Calculated properties

Crystal & Symmetry & Method & ⟨d⟩ from the Te site to its 6 NNs [Å] \\
\hline
SrCaMgTe$_{3}$ & C2/c, monoclinic & hybrid DFT (HSE06) & 3.180 \\
CaPb$_{2}$TeO$_{6}$ & C2/m, monoclinic & hybrid DFT (HSE06) & 1.925 \\